Simulation summary

[rev-vdW-DF2] hexafluoroacetylacetone (enol) adsorbed on bare Cu(100), coverage 0.99 per nm², intact (remark: the same calculation in r2SCAN+rVV10 missed its lab check): energy of adsorption, negative when adsorption is favorable = -0.96 eV
[HISS] oxygen vacancy near the a-HfO2/a-Al2O3 interface, 0.1 Å from interface 1 in a-Al2O3, coordinated by 1 Al and 2 Hf (remark: one site in one model; a metastable level in HSE06; the glass itself may hold the carrier; the same calculation in HSE06 missed its lab check): defect level (0/-1) above E_V of a-HfO2 = 5.50 eV
[HSE06] zinc-blende CdTe (space group F-43m), vacancy of Cd next to a vacancy of Cd, in its lowest form at each charge (remark: the pair may not be bound; not checked against measurements): defect level E(-2/-3) − E_v, hydrostatic strain with ΔV/V₀ = -1.5% = 1.326 eV, defect level E(-2/-3) − E_v, hydrostatic strain with ΔV/V₀ = +1.5% = 1.417 eV, E_v-referenced -2/-3 charge-state transition energy at -2% biaxial strain in the (001) plane, most favourable orientation = 1.346 eV, E_v-referenced -2/-3 charge-state transition energy at +2% biaxial strain in the (001) plane, most favourable orientation = 1.356 eV, Fermi level above E_V at which the stable charge state changes between -2 and -3, for the lowest-energy defect orientation at -1% strain under uniaxial stress along [110] = 1.348 eV, Fermi level above E_V at which the stable charge state changes between -2 and -3, for the lowest-energy defect orientation at +1% strain under uniaxial stress along [110] = 1.367 eV
[PBEsol] α-cristobalite SiO2(101) with a single-silanol density of 4.9 nm⁻², band of the O-H stretch of weakly hydrogen-bonded OH bonded to Si (the higher in wavenumber of 2 such; 2 modes per cell) at the reacting site before the step O-H* + SiMe3(OEt) → O-SiMe2(OEt)* + CH4, cell area 1.6 nm²: average length of the stretching bonds = 0.979 Å
[RPBE-D3//r2SCAN+rVV10] dicobalt hexacarbonyl tert-butylacetylene adsorbed on GaN(0001), with OH on three in four of the top Ga atoms and H2O on the rest, molecular adsorption, coverage 0.95 nm⁻² (remark: not checked against measurements; the slab has an unscreened polarization field; the surface is metastable, as it has a lower form): energy of adsorption, negative when adsorption is favorable = -0.82 eV
[r2SCAN ΔSCF on HSE06 geometries] Al2O3 on In3GaZn2O8 (both amorphous), added N atom (bonded to 1 O at 1.54 Å and 3 Al at 1.87 to 2.01 Å; 5.2 Å into the amorphous Al2O3 from the interface) at an O vacancy with added N (charge +1; 5.2 Å into the amorphous Al2O3 from the interface) in a stack (remark: atoms' shifts narrowly missed their lab check; one small model of the interface; includes a wider rearrangement of the stack; a final state kept from drawing electrons into an empty level): core-level N 1s binding energy (on a scale that puts the mean O 1s line of the amorphous Al2O3 at 531 eV, calibrated to one measured line of each element) = 398.81 eV
[r2SCAN on HSE06 geometries] diamond cubic elemental silicon, complex of a substitutional germanium atom and a substitutional sulfur atom, charge +1, spin 1/2, about C3v symmetry, nucleus: Si with 4 Si at 2.35 to 2.36 Å, 3.87 Å from the atom with the most spin, mean of 6 alike (remark: the isotropic part lacks core polarization): isotropic ²⁹Si hyperfine parameter A_iso = -6.55 MHz, ²⁹Si dipolar hyperfine coupling T (A∥ = a_iso + 2T) = -0.61 MHz
[r2SCAN on HSE06 geometries] β-gallium sesquioxide (space group No. 12), complex of beryllium at the gallium position and indium at the gallium position, charge 0, spin 1/2, on the Ga site with 4 O at a mean 1.84 Å and the Ga site with 6 O at a mean 2.00 Å, about C1 symmetry, nucleus: Ga with 4 O at 1.83 to 1.87 Å, 3.15 Å from the atom with the most spin: nuclear quadrupole coupling constant (NQCC) of gallium-69 = 20.6 MHz, local spin population from Voronoi analysis = -0.001 electrons
[HISS] H_i near the interfaces of Hf0.5Zr0.5O2 with a SiO2 interlayer on Si(001), 1.7 Å into amorphous SiO2 from interface 2, the first SiO2/Hf0.5Zr0.5O2 interface, bonded to 1 O at charge +1 and to 2 Hf at charge -1 (remark: one site in one model; shallow levels aren't counted; its depth differs with its charge): stable charge state q for E_F = E_V (Si) = 1 e, stable defect charge at the n-type limit of the Si gap (E_F = E_CBM) = -1 e
[r2SCAN+rVV10] clean Pt(111), Si atom (in Cl2Si; bonded to 2 Cl, and to 3 Pt of the surface) of reacted Si2Cl6 (split into Cl3Si (on Pt), Cl2Si (on Pt) and Cl (on Pt)), areal coverage of 0.94 per square nanometer (remark: other products may be lower): minimum bond distance r_min(Si–Cl) = 2.04 Å, max. Si-Cl bond distance = 2.08 Å, shortest Si–Pt_surf bond distance = 2.28 Å, longest adsorbate–surface Si–Pt bond = 2.86 Å, vertical offset Δz from the highest non-H atom of the pre-adsorption surface = 1.9 Å
[LAK on r2SCAN geometries] 3C-SiC:Ti (F-43m, [Ti] = 1.5×10²¹ cm⁻³, 3.12% of C sites), without spin-orbit coupling, r2SCAN cell size and shape kept as before doping, periodically spaced neutral dopants, local point group 3m (remark: not checked against measurements): calculated average energy of the next-to-lowest dopant band within the band gap, referenced to the valence-band maximum = 2.02 eV, calculated E_min − E_VBM of the second-lowest impurity band in the gap = 1.64 eV, calculated top of the next-to-lowest impurity band within the gap, referenced to the VBM = 2.15 eV, filled fraction of the second-lowest in-gap dopant band = 100 %, Ti character of the second-lowest impurity band in the band gap = 43 %, localization on the atoms neighbouring Ti of the second-lowest in-gap impurity band = 23 %
[HSE06-D3(BJ)//r2SCAN+rVV10] hydroxylated HfO2(-111) of the monoclinic phase, with 2.3 terminal and 2.3 bridging OH groups per nm², reaction O-H* + O-ZrCl3* → (O)2ZrCl2* + HCl (later ligand exchange; following O-H* + ZrCl4 → O-ZrCl3* + HCl; the grafted Zr is bonded to two O and one OH of the surface), 1.31 nm² supercell (remark: not checked against measurements): ΔE_rxn (to separated products) = 2.15 eV, ΔE (reaction, separated products, best site found) = 2.05 eV, ΔE_rxn to the adsorbed products, prior to product desorption = 1.53 eV, energy of desorption of the volatile reaction product = 0.62 eV